GaBNP in P3m1, -3.6% biaxial strain in the (0001) plane | DFT-PBEsol | atomic volume 11 Å^3/atom
Sr2InO3Cl in P4/nmm | LC-ωPBE | calculated VBM–CBM gap 8.9 eV
SiC in P-6m2, -0.5% uniaxial strain along [11-20] | rev-vdW-DF2 | wavenumber of the lowest-lying optical phonon at the Brillouin zone centre (negative if imaginary) 64.11 cm^-1 | mean κ$_{lat}$ (T = 300 K) 67.83 W m⁻¹ K⁻¹ | lattice contribution to the thermal conductivity normal to the c axis at 300 K 99.66 W m⁻¹ K⁻¹ | lattice thermal conductivity κ$_L$ along c at 300 K 4.164 W m⁻¹ K⁻¹ | average κ$_L$ at 300 K (isotopically pure) 69.10 W m⁻¹ K⁻¹ [expt.: unstrained SiC (4H, P63mc): thermal conductivity = 345 W/(m K) (single crystal, along c, 300 K, semi-insulating); unstrained SiC (hexagonal α, P63mc): thermal conductivity = 490 W/(m K) (single crystal, in the basal plane, 298 K); unstrained SiC (phase not stated): thermal conductivity = 4.9 W/(cm K) (substrate)]
Rb2Na2HfTe4 in C222, on the lattice of Cs2Na2HfTe4 | DFT-r2SCAN (remark: without LO-TO splitting) | top zone-centre optical mode 217 cm^-1
Zr$_2$MoAg in P4/mmm | r2SCAN+SOC | mean density of states in a window of roughly ±0.2 eV centred on E$_F$ 0.813 states/eV per atom | mean carrier speed at the Fermi energy 3.926 10⁵ m/s
TeO2 in Fdd2, +2% uniaxial strain along [010], other dimensions held | HSE06+BSE (remark: doubtful: the k-points may have missed a band edge, or a crossing of bands) | ground-state direct-exciton binding energy 0.582 eV
Ta$_2$Co in I4/mcm, -2% biaxial strain in the (001) plane | DFT-PBEsol (remark: without LO-TO splitting) | top zone-centre optical mode 327 cm^-1
Rb$_2$VF$_4$ in I4/mmm, +1% biaxial strain in the (001) plane, other dimensions held | DFT-HSE06 | calculated VBM–CBM gap 3.2 eV
SnSeTe in P$\bar{3}$m1 | HSEsol | calculated VBM–CBM gap 0.0 eV
SrHgIn$_2$Ge in I4mm, -0.8% biaxial strain in the (110) plane | DFT-r2SCAN (remark: doubtful) | mean density of states in a window of roughly ±0.2 eV centred on E$_F$ 0.285 states/eV per atom
Mg$_3$Zn$_2$Te$_5$ in I$\bar{4}$m2, +0.75% uniaxial strain along [001] | DFT-PBEsol | energy relative to the unstrained structure 0.162 meV atom⁻¹ | uniaxial stress (tension positive) 0.225 GPa
CuAl2-type RhZr$_2$ | DFT-PBEsol | mean density of states in a window of roughly ±0.4 eV centred on E$_F$ 1.244 states/eV per atom
Nb$_2$AsP in R3m, on the lattice of Hf2AsP | DFT-PBEsol | mean density of states in a window of roughly ±0.2 eV centred on E$_F$ 0.878 states/eV per atom | mean carrier speed at the Fermi energy 4.066 10⁵ m/s | direction-averaged Drude plasma frequency 5.031 eV | intraband plasma energy for polarisation parallel to the basal plane 4.654 eV | orientationally averaged ρλ figure of merit 9.284 10⁻¹⁶ Ω m² | (ρλ)_ab 10.91 10⁻¹⁶ Ω m²
Ba$_4$PN in P2/m | DFT-PBEsol (remark: doubtful) | intrinsic resistivity at 300 K 131 μΩ cm
Al$_2$SiTe in I$\bar{4}$2d, +2.25% shear strain between [001] and [100] | DFT-r2SCAN (remark: without LO-TO splitting) | top zone-centre optical mode 470 cm^-1
Co$_2$ZnSn in Fm$\bar{3}$m, +2.4% biaxial strain in the (110) plane, other dimensions held | DFT-HSE06 | mean density of states in a window of roughly ±0.2 eV centred on E$_F$ 0.470 states/eV per atom | DOS spin polarization near E$_F$ -55.39 % | maximum site-projected spin moment 1.863 μB
MgLu$_3$O in Pm$\bar{3}$m, +3% biaxial strain in the (111) plane | PET-OMAD-S (machine-learned potential) (remark: without LO-TO splitting) | top zone-centre optical mode 320 cm^-1
CaLa2TiO6 in C2/m | DFT-r2SCAN | m$_h$* (harmonic average over directions) 1.917 m0
3R-WS$_2$ in R3m, +4.5% shear strain between [11-20] and [0001] | HSE06+D3 | mean nearest-neighbor separation 2.390 Å | d$_{min}$(W–first shell) 2.389 Å | longest center-to-vertex distance in the W coordination polyhedron 2.392 Å
HfNbSn$_2$S$_4$Se$_4$ in P$\bar{1}$ | MS-B86bl | calculated VBM–CBM gap 0.0 eV
In$_7$P$_2$As$_3$Sb$_2$ in R3m | DFT-PBEsol | formation energy -0.1 eV/atom
LaHfN2 in R-3m | PET-OMAD-S (machine-learned potential) | atomic volume 14 Å^3/atom
Cs$_4$AgI$_3$ in Cmmm, at 4 GPa | DFT-HSE06 | calculated VBM–CBM gap 2.1 eV
TiPd2Sn in I4/mmm | DFT-r2SCAN | calculated VBM–CBM gap 0.0 eV